crystal  system  method  remark  quadrupole interaction constant C_Q of the ⁷¹Ga nucleus [MHz]
a-InGaZnO4 (cooling rate 270 K/ps)  Ga atom (bonded to 4 O; 3.15 Å from the defect) at an O vacancy holding one H (charge +1; as H on metal; the missing O was bonded to 1 In, 1 Ga and 1 Zn; nearest metals Ga at 1.8 Å, Zn at 1.9 Å, In at 2.2 Å, Zn at 3.2 Å and Ga at 3.2 Å)  HSE06 on r2SCAN geometries  such values missed their lab check; a learned potential made the glass; the sign means little, as η is near 1  -18.5